Computed values

[r²SCAN+rVV10] CaNi3(0001) (R-3m): work function Φ = 2.84 eV
[r²SCAN+rVV10] NaErTi2O6 (Pmc2_1): bulk modulus B0 = 173 GPa
[DFT-r2SCAN] thortveitite-type Cd2As2O7 (C2/m): net magnetic moment μ = 0.00 μB per atom
[phonons at Γ and the response to a field (r²SCAN)] Na3AlP2 (Ibam): AMSET input static dielectric constant ε0 = 14.9, effective polar phonon frequency in energy units = 27 meV